Computed values

formula	space group	system	functional	remark	result
Ca3GaO	Pm-3m	Hg substituting for Ga, 1 in 7	PET-OMAD-S (machine-learned potential)	-	substitution energy -0.1 eV
Ba6Zn3InGe4	C2	-	r²SCAN	-	V/N 32 Å³ per atom
WFeIr2	I4/mmm	-	r²SCAN	-	electronic density of states near the Fermi level (within about 0.2 eV) 0.531 states/eV per atom; mean Fermi velocity ⟨v_F⟩ 5.603 10⁵ m/s; spin polarization ratio near the Fermi energy -16.60 %; maximum site-projected spin moment 2.778 Bohr magnetons
Ga6N5P	R3	-	HSE06	-	ρ_calc 5.678 g/cm³; mean nearest-neighbour distance 1.989 angstrom; unit-cell edge length a 5.711 angstrom; c lattice constant 16.13 angstrom; mean interatomic distance between gallium and its 3 nearest neighbouring atoms 1.978 angstrom
Ti2W2AlC3	P63mc	-	TPSS	-	ΔH_f -0.6 eV per atom
CsNa2H3	Immm	-	mBEEF	-	directional harmonic mean hole mass ⟨1/m_h*⟩⁻¹ 1.215 m₀
Ca6HfO8	Fm-3m	-	PBEsol	-	Poisson's ratio (Voigt–Reuss–Hill average) 0.225; v_L (polycrystal) 6.953 km/s; polycrystalline shear wave velocity 4.140 km/s; θ_D^el 563.1 K
Zr3PdAu2Zn3	P-62m	-	MACE-MPA-0 (machine-learned potential)	without LO-TO splitting	maximum zone-center phonon frequency (no LO-TO splitting) 183 cm⁻¹